At the LDA level, NbC on nitride planes Al·Al·Al·Al·Al·Al·Al·Al·Al·Al·Al·Al on GaN at −2.2% strain, In in channel plane 3 (remark: planes in order from the GaN) shows a 2DEG sheet density of 21.2 10¹²/cm², a mean barrier height ⟨Φ<sub>B</sub>⟩ of 2.28 eV, a minimum buckling height of the nitride planes of 0.58 Å, a depth of the confined electron gas of 5.60 Å and an energy difference between subbands of 1.19 eV.

According to PBE, HfN on nitride planes Al·Al·Al·Al·Al·Al·Al·Al·Al·Al on GaN at −2% strain, Al in channel plane 4 (remark: planes in order from the GaN) has a 2DEG sheet density of 27.2 10¹²/cm², a mean barrier height ⟨Φ<sub>B</sub>⟩ of 1.20 eV, a minimum buckling height of the nitride planes of 0.60 Å, a depth of the confined electron gas of 15.1 Å and an energy difference between subbands of 0.286 eV.

At the DFT (PBEsol) level, NbN on nitride planes Al·Al·Al·Al·Al·Al on GaN at +0% strain, In in channel plane 4 (remark: planes in order from the GaN) shows a 2DEG sheet density of 16.3 10¹²/cm², a minimum buckling height of the nitride planes of 0.56 Å, a depth of the confined electron gas of 7.71 Å and an energy difference between subbands of 0.997 eV.

At the LDA level, Hf/AlN(6 ML)/GaN at −2.4% strain with In in channel plane 2 (remark: planes in order from the GaN) shows a 2DEG sheet density of 18.5 10¹²/cm², a mean barrier height ⟨Φ<sub>B</sub>⟩ of 1.79 eV, a minimum buckling height of the nitride planes of 0.58 Å and a depth of the confined electron gas of 3.45 Å.

At the DFT (PBEsol) level, the TiC/AlN/GaN heterostructure under −1.9% strain with a 14-monolayer barrier and In in plane 2 of the channel (remark: planes in order from the GaN) shows a 2DEG sheet density of 19.3 10¹²/cm², a mean barrier height ⟨Φ<sub>B</sub>⟩ of 2.29 eV, a minimum buckling height of the nitride planes of 0.59 Å, a depth of the confined electron gas of 3.61 Å and an energy difference between subbands of 1.02 eV.

At the DFT (PBEsol) level, the TaC/AlN/GaN structure at +0% strain with an 8-monolayer-thick barrier and In in channel monolayer 6 (remark: planes in order from the GaN) shows a 2DEG sheet density of 7.88 10¹²/cm², a mean barrier height ⟨Φ<sub>B</sub>⟩ of 2.07 eV, a minimum buckling height of the nitride planes of 0.57 Å and a depth of the confined electron gas of 12.0 Å.

According to LDA, TiN on nitride planes Al·Al·Al·Al·Al·Al·Al·Al·Al on GaN at −2.4% strain, In in channel plane 4 (remark: planes in order from the GaN) has a 2DEG sheet density of 16.5 10¹²/cm², a mean barrier height ⟨Φ<sub>B</sub>⟩ of 2.14 eV, a minimum buckling height of the nitride planes of 0.59 Å, a depth of the confined electron gas of 7.83 Å and an energy difference between subbands of 1.20 eV.

At the LDA level, the Sc/AlN/GaN heterostructure with a 13-monolayer barrier and In in plane 5 of the channel under +0% strain (remark: planes in order from the GaN) shows a 2DEG sheet density of 51.8 10¹²/cm², a mean barrier height ⟨Φ<sub>B</sub>⟩ of 1.09 eV, a minimum buckling height of the nitride planes of 0.53 Å, a depth of the confined electron gas of 8.74 Å and an energy difference between subbands of 0.731 eV.